Simulation summary

With DSH, we obtain for PdSnS3 in C2/m a computed energy band gap of 2.46 eV.
In experiments on unstrained MgSe (zincblende, F-43m), the band gap is 4.0 eV. With GW (G0W0 from HSE06), we obtain for magnesium selenide (MgSe) in P4₂/mnm, no. 136 (+1.6% (100) biaxial strain) a computed energy band gap of 4.43 eV.
Calculations on AgPt intermetallic in P4/nmm, no. 129 (cell parameters taken from RuPt) with HSE12 yield a computed energy band gap of 0.00 eV.
Calculations on zirconium nickel oxide (Zr₃NiO) in Cmcm, no. 63 (+1% (001) biaxial strain) with HISS yield a computed energy band gap of 0.00 eV.
Experimentally, ZnS (sphalerite, F-43m) has a band gap of 3.6 eV. Calculations on zinc sulfide (ZnS) in P3m1, no. 156 with hybrid DFT (HSE06) yield a computed energy band gap of 3.43 eV.
Calculations on Ge3N2O3 in Cmcm (on the lattice of Ti3N2O3) with hybrid DFT (HSE06) yield a computed energy band gap of 2.61 eV.
With HSE06+D3, we obtain for GaBrI₂ in P-1, no. 2 (at p = 4 GPa) a computed energy band gap of 2.44 eV.
With DFT (PBEsol), we obtain for ScTiW intermetallic in Imma, no. 74 a computed energy band gap of 0.00 eV.
With hybrid DFT (HSE06), we obtain for lithium mercury lead oxide (Li₂HgPbO₄) in I-42m, no. 121 a computed energy band gap of 1.63 eV.
With DFT (r2SCAN), we obtain for RuCoNiAl₃ intermetallic in P4mm, no. 99 (-1% (110) biaxial strain) a computed energy band gap of 0.00 eV.
With hybrid DFT (HSE06), we obtain for Ba2SrW2O9 in R-3m (+3.38% shear strain between [1-100] and [0001]) a computed energy band gap of 4.12 eV.
With vdW-DF3-opt1, we obtain for ZrCuZn2 in F-43m a computed energy band gap of 0.00 eV.